compound; system; method; remark; binding energy (positive if bound) relative to interstitial H 5.4 Å into the amorphous HfO2 (Fermi level at mid-gap of amorphous In2O3) [eV]
an O vacancy with added H near the interface of amorphous HfO2 on amorphous In2O3; 0.0 Å into the amorphous HfO2 from interface 1; HSE; "one site in one model; a lower structure may be missing; the passivant doesn't stay bonded at the defect; binding against interstitial H probably comes from the glass's unlike sites, not an attraction; includes a wider rearrangement of the stack; its depth differs with its charge; not checked against measurements"; 0.59